First-principles data

orthorhombic aluminum(III) oxide (Cmc2_1)
functional: DFT-r2SCAN
magnetic moment: 0.00 μ_B/atom

rhombohedral LiAgF2 (R-3m)
functional: DFT-r2SCAN
magnetic moment: 0.00 μ_B/atom

cubic CdCr2Te4 (Fd-3m)
functional: DFT-r2SCAN
magnetic moment: 0.86 μ_B/atom

cubic Mn23C6 (Fm-3m)
functional: DFT-r2SCAN
remark: the magnetic order is undecided
magnetic moment: 0.29 μ_B/atom

monoclinic Cu2SiSe3 (Cc)
functional: r²SCAN+rVV10
magnetic moment: 0.00 μ_B/atom

CrB-type tantalum monoboride
functional: DFT-PBEsol
magnetic moment: 0.00 μ_B/atom

monoclinic MnGaF5 (C2/c)
functional: r²SCAN+U
magnetic moment: 0.00 μ_B/atom

tetragonal Fe3Pt4Cu (P4/mmm)
functional: DFT-r2SCAN
magnetic moment: 1.37 μ_B/atom

tetragonal Al2TeS2 (I4_1md)
functional: DFT-r2SCAN
magnetic moment: 0.00 μ_B/atom

tetragonal Sc5Ru4Pb (P4/mmm)
functional: DFT-r2SCAN
magnetic moment: 0.00 μ_B/atom

Cu2CdSiTe2S2 (C2)
functional: HSE06+D3
magnetic moment: 0.00 μ_B/atom

tetragonal La2SnSe (I4_1/amd)
functional: r²SCAN+rVV10
magnetic moment: 0.00 μ_B/atom

tetragonal ordered BeTe0.75Se0.25 (I-42m)
functional: DFT-r2SCAN
magnetic moment: 0.00 μ_B/atom

hexagonal NbMnGe (P-62m)
functional: DFT-r2SCAN
magnetic moment: 0.00 μ_B/atom

forsterite (Mg2SiO4) (Pnma)
functional: DFT-r2SCAN
magnetic moment: 0.00 μ_B/atom

trigonal ordered Mg0.5Zn0.5O (P3m1)
functional: DFT-HSE06
magnetic moment: 0.00 μ_B/atom

cubic AcSb (Fm-3m)
functional: DFT-r2SCAN
magnetic moment: 0.00 μ_B/atom

monoclinic As2TeS2 (C2)
functional: r²SCAN+rVV10
magnetic moment: 0.00 μ_B/atom

cubic TiPdGe (F-43m)
functional: DFT-HSE06
magnetic moment: 0.00 μ_B/atom

Mg3In (P63/mmc)
functional: DFT-r2SCAN
magnetic moment: 0.00 μ_B/atom

hexagonal Ti3HgC2 (P6_3/mmc)
functional: DFT-r2SCAN
magnetic moment: 0.00 μ_B/atom

orthorhombic La3FeO6 (Cmc2_1)
functional: DFT-HSE06
magnetic moment: 0.50 μ_B/atom

orthorhombic yttrium orthoborate (Cmcm)
functional: DFT-HSE06
magnetic moment: 0.00 μ_B/atom

rhombohedral Sc2GeTe (R-3m)
functional: r²SCAN+rVV10
magnetic moment: 0.00 μ_B/atom